First-principles data

Q: What does r²SCAN+rVV10 give for gold cluster (n = 5) on a bare MgO(100) substrate (most stable isomer not lying flat on the surface) (remark: the program warned about an electronic state)?
A: The minimum intra-cluster Au-Au bond length is 2.61 Å, the d<sub>min</sub> to surface O is 2.21 Å, the cluster net charge from Bader analysis is -0.61 e, the net Hirshfeld spin moment of the cluster is 0.8 Bohr magnetons and the cluster–support adhesion energy, E<sub>adh</sub> (gas-phase cluster fixed in the adsorbed geometry as reference, positive for binding) is 2.77 eV.

Q: What does DFT (PBEsol) give for a 6-atom Au cluster on bare TiN(111), ending in Ti (lowest heaped or upright form) (remark: the slab's magnetism may be an artefact)?
A: The minimum intra-cluster Au-Au bond length is 2.75 Å, the d<sub>min</sub> to surface Ti is 2.60 Å, the cluster net charge from Bader analysis is -3.91 e, the net Hirshfeld spin moment of the cluster is 0.0 Bohr magnetons and the cluster–support adhesion energy, E<sub>adh</sub> (gas-phase cluster fixed in the adsorbed geometry as reference, positive for binding) is 16.96 eV.

Task: estimate the r²SCAN+rVV10 result for Au ad-cluster of 5 atoms on Ag(111) (most stable isomer lying flat on the surface).
Answer: minimum intra-cluster Au-Au bond length 2.74 Å, d<sub>min</sub> to surface Ag 2.73 Å, cluster net charge from Bader analysis -0.91 e, net Hirshfeld spin moment of the cluster 0.0 Bohr magnetons and cluster–support adhesion energy, E<sub>adh</sub> (gas-phase cluster fixed in the adsorbed geometry as reference, positive for binding) 7.84 eV

Q: What does r²SCAN+rVV10 give for a 4-atom gold nucleus on the surface of monolayer WSe<sub>2</sub> (most stable isomer not lying flat on the surface)?
A: The minimum intra-cluster Au-Au bond length is 2.52 Å, the d<sub>min</sub> to surface Se is 2.39 Å, the cluster net charge from Bader analysis is -0.26 e, the net Hirshfeld spin moment of the cluster is 0.0 Bohr magnetons and the cluster–support adhesion energy, E<sub>adh</sub> (gas-phase cluster fixed in the adsorbed geometry as reference, positive for binding) is 2.50 eV.

Task: estimate the r²SCAN+rVV10 result for a 2-atom Au cluster on α-cristobalite SiO2(101) with 4.9 F per nm² (lowest flat-lying form).
Answer: minimum intra-cluster Au-Au bond length 2.46 Å, d<sub>min</sub> to surface F 2.45 Å, cluster net charge from Bader analysis 0.03 e, net Hirshfeld spin moment of the cluster 0.0 Bohr magnetons and cluster–support adhesion energy, E<sub>adh</sub> (gas-phase cluster fixed in the adsorbed geometry as reference, positive for binding) 0.61 eV

Task: estimate the r²SCAN+rVV10 result for a 6-atom gold nucleus on the graphene surface (most stable isomer not lying flat on the surface).
Answer: minimum intra-cluster Au-Au bond length 2.59 Å, d<sub>min</sub> to surface C 2.80 Å, cluster net charge from Bader analysis -0.05 e, net Hirshfeld spin moment of the cluster 0.0 Bohr magnetons and cluster–support adhesion energy, E<sub>adh</sub> (gas-phase cluster fixed in the adsorbed geometry as reference, positive for binding) 0.98 eV